Computed values

compound & symmetry & case & theory & remark & result & measured \\
\hline
PbSnS2 & P4/nmm & - & PET-OMAD-S (machine-learned potential) & - & volume 24.7 Å³/atom & - \\
tetragonal Ag1 Nb8 & I4/mmm, tetragonal & +1% (001) biaxial strain, out-of-plane dimension fixed & DFT (r2SCAN) & - & mean distance to the nearest neighbour 2.845 Å; shortest distance from Ag to its first shell of neighbours 2.919 Å; longest distance from Ag to its first shell of neighbours 3.392 Å & - \\
orthorhombic Mn1 Pt5 & Cmmm, orthorhombic & -2% isotropic strain within the (010) plane & DFT (r2SCAN) & - & density of states within about 0.2 eV of the Fermi level 0.733 states/eV per atom; spin polarisation near the Fermi level 20.57 %; largest spin moment on one atom 4.144 μB; energy relative to the unstrained cell 12.26 meV/atom; mean in-plane stress, positive in tension -6.833 GPa & - \\
tetragonal Mo1 Zn8 & I4/mmm, tetragonal & - & DFT (r2SCAN) & without LO-TO splitting & highest zone-center phonon frequency 202 cm-1 & - \\
face-centered cubic Ag & - & - & DFT (r2SCAN) & - & electron-phonon coupling constant λ 0.141; electrons' mean free path at 300 K 49.39 nm & electron–phonon coupling constant = 0.1 (empirical, from tunnelling, Tc and specific heat) \\
triclinic Ge1 O4 Si1 & P1, triclinic & +0.5% isotropic strain within the (100) plane & r²SCANh & - & calculated smallest direct gap 6.163 eV & - \\
tetragonal Cu1 Pb1 Ti2 & P4/mmm, tetragonal & - & PET-OMat-S (machine-learned potential) & - & bulk modulus 101 GPa & - \\
MgZnO2 & I41/amd & -0.75% biaxial strain in the (001) plane & DFT (r2SCAN) & - & lattice constant a 4.196 Å; lattice constant c 8.580 Å; density 5.350 g/cm³; mean distance to the nearest neighbour 2.099 Å; shortest distance from O to its first shell of neighbours 2.099 Å; longest distance from O to its first shell of neighbours 2.190 Å & - \\
triclinic As1 Cu1 O4 Pb1 & P-1, triclinic & - & DFT (PBEsol) & - & static dielectric constant 13.8 & - \\
InBSb2 & P-4m2 & -1% uniaxial strain along [100] & PET-OMat-S (machine-learned potential) & - & lowest optical phonon at the zone centre (negative if imaginary) 28.87 cm⁻¹ & - \\
rhombohedral La2 S1 Te1 & R-3m, rhombohedral & - & DFT (PBEsol) & - & resistivity times mean free path, ρλ (in the basal plane) 29.75 10⁻¹⁶ Ω m²; Poisson's ratio (Hill average) 0.292; longitudinal speed of sound in a polycrystal 4.319 km/s; transverse speed of sound in a polycrystal 2.341 km/s; elastic Debye temperature 255.1 K & - \\
orthorhombic Si1 Zn3 & Pmmm, orthorhombic & - & hybrid DFT (HSE06) & - & density of states within about 0.2 eV of the Fermi level 0.277 states/eV per atom; mean Fermi velocity 12.17 10⁵ m/s & - \\
LaPdAuZn & R3m & - & DFT (PBEsol) & - & elastic Debye temperature 215.1 K & - \\
triclinic Al2 Be1 Se1 Te3 & P1, triclinic & - & OFR2 & - & calculated band gap 1.83 eV & - \\
tetragonal Pd1 Ta2 & I4/mmm, tetragonal & - & HSE12s & - & lowest optical phonon at the zone centre (negative if imaginary) 92.02 cm⁻¹ & - \\
HfWTiN3 & P-3m1 & - & DFT (r2SCAN) & - & volume 10.4 Å³/atom & - \\